Calculated properties

Q: What does r2SCAN+rVV10 give for the reaction O-H* + MoO2(acac)2 → O-MoO2(acac)* + Hacac (MoO2(acac)2 = bis(acetylacetonato)dioxomolybdenum) on amorphous TiO2 with 4.1 OH per nm² (1.46 nm² cell) (remark: one patch of a glass that a learned potential made)?
A: The d(Mo–O) of the new bond in the product is 1.81 Å.

Task: estimate the r2SCAN+rVV10 result for the reaction O-H* + MoCp2H2 → O-MoH2(C5H5)* + CpH (MoCp2H2 = bis(cyclopentadienyl)dihydridomolybdenum) on methylated a-SiO₂ representing SiOCH, with surface densities of 2.8 nm⁻² for Si-CH₃ and 1.4 nm⁻² for OH (surface cell area 1.45 nm²) (remark: one patch of a glass that a learned potential made; the slab may have a lower form).
Answer: d(Mo–O) of the new bond in the product 1.89 Å